We ran r²SCAN+U on LaCr3(BO3)4 (lanthanum chromium borate) in R32 and found that its energy of formation is -2.76 eV/atom.
We ran r²SCAN on arsenopyrite-type RuSbTe and found that its rms displacement at 298 K (Ru, a) is 0.057 Å, its rms displacement at 298 K (Ru, b) is 0.056 Å, its rms displacement at 298 K (Ru, c) is 0.056 Å, its rms displacement at 298 K (Sb, a) is 0.066 Å, its rms displacement at 298 K (Sb, b) is 0.064 Å and its rms displacement at 298 K (Sb, c) is 0.067 Å.